Calculated properties

HSE06 hybrid DFT gives a 2D slab of K₂O (potassium monoxide) an electron affinity of 1.11 eV. DFT (PBEsol) gives a sheet of Al2Si2P3Br3 (remark: doubtful) an electron affinity of 3.78 eV.